According to PBEsol + Landauer transport, N at the asymmetric 52.2° grain boundary (3 -4 0)/(2 -11 10) (Σ75) in fcc Rh (lowest arrangement found, 3.69 solute atoms per nm²) (remark: the same calculation in r2SCAN missed its lab check on pure metals' clean boundaries; the solute changed the boundary's structure; a lower structure may exist) has a specific resistance added to the clean boundary's of 0.089 fΩ m², a specific resistance of 0.512 fΩ m², a mean electron reflection probability (incident from the (3 -4 0) grain) of 54.5 %, a mean electron reflection probability (incident from the (2 -11 10) grain) of 54.0 % and a Landauer conductance per area of 1.059 ×10¹⁵ S/m². At the r2SCAN + Landauer transport level, Cl at the Σ3 (111)[1-10] symmetric tilt grain boundary in bcc Mo (substituting for Mo, 1.45 solute atoms per nm²) (remark: this method missed its lab check on pure metals' clean boundaries; may not be converged) shows a specific resistance added to the clean boundary's of 0.086 fΩ m², a specific resistance of 0.873 fΩ m², a mean electron reflection probability of 51.4 % and a Landauer conductance per area of 0.5889 ×10¹⁵ S/m². According to LAK + Landauer transport, RuAl (CsCl structure) Σ3 (111)[1-10] STGB containing Si substituted for Ru (1.62 solute atoms per nm²) (remark: the same calculation in r2SCAN missed its lab check on pure metals' clean boundaries; may not be converged) has a specific resistance added to the clean boundary's of 0.49 fΩ m², a specific resistance of 2.02 fΩ m², a mean electron reflection probability of 73.7 % and a Landauer conductance per area of 0.3645 ×10¹⁵ S/m². At the PBEsol + Landauer transport level, N at the Σ5 (001) twist grain boundary in fcc Cu (interstitial, 1.56 solute atoms per nm²) (remark: the same calculation in r2SCAN missed its lab check on pure metals' clean boundaries; may not be converged) shows a specific resistance added to the clean boundary's of 0.138 fΩ m², a specific resistance of 0.298 fΩ m², a mean electron reflection probability of 24.9 % and a Landauer conductance per area of 0.8339 ×10¹⁵ S/m².